According to r2SCAN+rVV10, the band of the bend of OH bonded to Si (mixed with the Si-O stretch of OH bonded to Si; motion of the slab's own bonds; the higher in wavenumber of 2 such; one mode per cell) at the reacting site before the step O-H* + SiPh(OMe)3 → O-SiPh(OMe)2* + MeOH on amorphous SiO2 with 4.1 OH per nm² (1.5 nm² cell) (remark: one small patch, and a learned potential made the glass; less sure, as it couples to atoms that were held) has a share of the named motion in the band of 61 %.